DFT results

When IrNb (space group #123) is calculated with LDA, the reflectance at 589 nm is 59.70 %, the refractive index at 589 nm is 4.752, the extinction coefficient at 589 nm is 3.752, the refractive index at 193 nm is 1.176 and the extinction coefficient at 193 nm is 2.684.

When VNb2Se4Te2 (space group #156) is calculated with PBEsol+DMFT, the computed band gap is 0.0 eV.

We ran DD-r2SCANH on Hg2PdIn2Cl8 (space group #12) and found that its computed band gap is 2.8 eV.

We ran PBEsol on GaScO3 (space group #31) and found that its mean electron effective mass is 1.18 m_e.